Calculated properties

When gaseous Si(OH)(OEt) (name: ethoxo(hydroxo)silicon) is calculated with ωB97M-V//ωB97X-D3(BJ), the E(cation, optimized) − E(cation, neutral geometry) is -0.63 eV.
When gaseous Ta(OH)3 (name: trihydroxotantalum) is calculated with ωB97M-V//ωB97X-D3(BJ), the E(cation, optimized) − E(cation, neutral geometry) is -0.15 eV.
We ran ωB97M-V//ωB97X-D3(BJ) on gaseous Ru(C2H4)(CO) (name: carbonyl(ethylene)ruthenium) (remark: a ground state's spin is unsure) and found that its E(cation, optimized) − E(cation, neutral geometry) is -0.20 eV and its E(anion//anion) − E(anion//neutral) is -0.46 eV.
We ran ωB97M-V//ωB97X-D3(BJ) on gaseous ZrCpH2 (name: (cyclopentadienyl)dihydridozirconium) and found that its E(cation, optimized) − E(cation, neutral geometry) is -0.40 eV and its E(anion//anion) − E(anion//neutral) is -0.16 eV.
We ran ωB97M-V//ωB97X-D3(BJ) on gaseous MgMe2 (name: dimethylmagnesium) and found that its E(cation, optimized) − E(cation, neutral geometry) is -0.37 eV.
We ran ωB97M-V//ωB97X-D3(BJ) on gaseous SiH2(C2H4) (name: (ethylene)dihydridosilicon) and found that its E(cation, optimized) − E(cation, neutral geometry) is -0.84 eV.
We ran ωB97M-V//ωB97X-D3(BJ) on gaseous Zr(OMe)2 (name: dimethoxozirconium) (remark: a ground state's spin is unsure; spin-contaminated) and found that its E(cation, optimized) − E(cation, neutral geometry) is -0.23 eV and its E(anion//anion) − E(anion//neutral) is -0.28 eV.
When gaseous Ta(vinyl)Cl4 (name: tetrachloro(vinyl)tantalum) is calculated with ωB97M-V//ωB97X-D3(BJ), the E(cation, rearranged minimum) − E(cation, neutral geometry) is -1.56 eV and the E(anion//anion) − E(anion//neutral) is -0.28 eV.
When gaseous SbFBr (name: bromofluoroantimony) is calculated with ωB97M-V//ωB97X-D3(BJ), the E(cation, optimized) − E(cation, neutral geometry) is -0.12 eV.
When gaseous RuCpMe(CO) (name: carbonyl(cyclopentadienyl)(methyl)ruthenium) is calculated with ωB97M-V//ωB97X-D3(BJ), the E(cation, optimized) − E(cation, neutral geometry) is -0.47 eV and the E(anion//anion) − E(anion//neutral) is -0.44 eV.
When gaseous Ir(cod) (name: (1,5-cyclooctadiene)iridium) is calculated with ωB97M-V//ωB97X-D3(BJ), the E(cation, optimized) − E(cation, neutral geometry) is -0.14 eV and the E(anion//anion) − E(anion//neutral) is -0.07 eV.
When gaseous GaH2(OH) (name: dihydrido(hydroxo)gallium) is calculated with ωB97M-V//ωB97X-D3(BJ), the E(cation, optimized) − E(cation, neutral geometry) is -0.71 eV.
When gaseous AlMe2(NH2) (name: amidodimethylaluminium) is calculated with ωB97M-V//ωB97X-D3(BJ), the E(cation, optimized) − E(cation, neutral geometry) is -0.65 eV.
We ran ωB97M-V//ωB97X-D3(BJ) on gaseous Fe(CO)4(PH3) (name: tetracarbonyl(phosphine)iron) and found that its E(cation, optimized) − E(cation, neutral geometry) is -0.93 eV.
When gaseous Me2O (name: dimethyl ether) is calculated with ωB97M-V//ωB97X-D3(BJ), the E(cation, optimized) − E(cation, neutral geometry) is -0.19 eV.
When gaseous BMe(OiPr) (name: isopropoxo(methyl)boron) is calculated with ωB97M-V//ωB97X-D3(BJ), the E(cation, optimized) − E(cation, neutral geometry) is -1.76 eV.